First-principles data

compound & system & functional & remark & E_ZPE [eV] \\
\hline
gaseous Ni(OH)(dmamp)⁺ & doublet, cation of: (1-dimethylamino-2-methyl-2-propoxo)(hydroxo)nickel & ωB97X-D3(BJ) & - & 5.918 \\
gaseous MoCl4(thf)2 & name: tetrachlorobis(tetrahydrofuran)molybdenum & ωB97X-D3(BJ) & - & 6.715 \\
gaseous Y(OAc)3 & name: tris(acetato)yttrium & ωB97X-D3(BJ) & - & 4.190 \\
gaseous As(SMe)3⁻ & doublet, anion of: tris(methanethiolato)arsine & ωB97X-D3(BJ) & - & 3.185 \\
gaseous Fe(acac)3⁻ & quintet, anion of: tris(acetylacetonato)iron & ωB97X-D3(BJ) & - & 9.152 \\
gaseous Cu(nacnac)(PF3)⁺ & doublet, cation of: (N,N'-dimethyl-2,4-pentanediiminato)(trifluorophosphine)copper & ωB97X-D3(BJ) & - & 5.570 \\
gaseous TeCl(NiPr2) & name: chloro(diisopropylamido)tellurium & ωB97X-D3(BJ) & - & 5.382 \\
gaseous AlMe2(hmds)⁻ & doublet, anion of: (bis(trimethylsilyl)amido)dimethylaluminium & ωB97X-D3(BJ) & the ion is at best metastable & 8.178 \\
gaseous SbCl3(SMe2)⁺ & doublet, in loosely held pieces, cation of: trichloro(dimethyl sulfide)antimony & ωB97X-D3(BJ) & - & 2.187 \\
gaseous P(SiMe3)Cl2 & name: dichloro(trimethylsilyl)phosphine & ωB97X-D3(BJ) & - & 3.168 \\
gaseous TaCl4(Me-amd)⁺ & doublet, cation of: tetrachloro(N,N'-dimethylacetamidinato)tantalum & ωB97X-D3(BJ) & - & 3.717 \\
gaseous Sc(NMe2)3⁻ & doublet, anion of: tris(dimethylamido)scandium & ωB97X-D3(BJ) & - & 6.584 \\